Computed values

Crystal & Symmetry & Case & Method & Remark & Result \\
\hline
elementary step CH₃NH₂* → CH₂NH₂* + H* on the Si-terminated (011) surface of MnP-type RhSi (axes b < a < c) & - & - & rev-vdW-DF2 & this method missed its lab check & activation barrier from the adsorbed reactant 1.47 eV; energy of the transition state relative to the gas-phase reactant 0.02 eV \\
the gas-phase dissociative electron attachment e⁻ + SbH2(NCO) → SbH2 + NCO⁻ & - & - & ωB97M-V//ωB97X-D3(BJ) & not checked against measurements & thermochemical threshold energy at 0 K -0.35 eV \\
wurtzite AlN & P6₃mc, #186 & Hᵢ-Mg_Al, in its lowest form at each charge & HSEsol & not checked against measurements & lowest principal value of the elastic dipole (positive if it expands the crystal) (charge +1, Fermi level at the valence band top) 6.1 eV; middle principal value of the elastic dipole (positive if it expands the crystal) (charge +1, Fermi level at the valence band top) 10.1 eV; highest principal value of the elastic dipole (positive if it expands the crystal) (charge +1, Fermi level at the valence band top) 12.1 eV \\
α-cristobalite SiO₂(101) surface with 4.9 single silanol groups per nm² & - & band of the O-H stretch of weakly hydrogen-bonded OH bonded to Si (3 modes per cell) at the reacting site before the step O-H* + Hf(OMe)4 → O-Hf(OMe)3* + MeOH, 1.6 nm² cell & r2SCAN+rVV10 & such values missed their lab check in r2SCAN+rVV10; rough for a hydrogen-bonded group & anharmonic wavenumber (Morse estimate) 3498 cm-1 \\